Calculated properties

formula  system  theory  remark  isotropic ⁶⁹Ga hyperfine coupling a [MHz]  axial ⁶⁹Ga hyperfine coupling b (A∥ = a + 2b) [MHz]
hexagonal gallium nitride  pair made of an In-on-Ga substitution and a F interstitial defect, charge 0, spin 1/2, about C1 symmetry, nucleus: Ga with 4 N at 1.91 to 1.94 Å, 1.91 Å from the atom with the most spin  DD-PBE0 on HSE06 geometries  this charge is never the stable one; the isotropic part lacks core polarization  -93.3  4.22